DFT results

We ran PBEsol on a (10-10) slab of SnCu (around 7 angstroms thick, outermost tin swapped out for gold) and found that its DOS near EF (about ±0.2 eV) is 0.454 states/eV per atom. When the (001) facet of CsSeO4 (space group #141) (14.6 Å thin film) is calculated with PBEsol, the surface energy γ is 0.10 J/m2. We ran r2SCAN on a neutral O vacancy (next to 2 W) in tetragonal tungstia (space group #130) (32-atom supercell, W-rich conditions) (remark: doubtful: the cell, or its vacuum, may be too small for this result) and found that its defect formation enthalpy ΔHf is 1.69 eV. We ran PBEsol on substitutional Fe on the vanadium site in A15 trivanadium silicide (space group #223) (site fraction 1/24) and found that its substitution energy is -0.54 eV. When the (001) facet of FeB-type manganese monoboride (8.1 Å thin film) is calculated with PBEsol, the work function φ is 4.93 eV. When Mg3ZnTe4 (space group #215) is calculated with PBE+D3, the hole effective mass (harmonic mean over directions) is 0.359 mₑ and the ΔE_mix vs. F-43m ZnTe and F-43m MgTe is 11.08 meV atom⁻¹. When a neutral Al vacancy in aluminium nitride (space group #216) (54-atom supercell) is calculated with optB88-vdW, the total magnetization of the cell is 3.001 Bohr magnetons and the max. atomic spin moment ms is 0.423 Bohr magnetons. When the (11-20) facet of YZnPO (space group #166) (5.8 Å thin film) is calculated with PBEsol, the surface energy γ is 1.10 J/m2.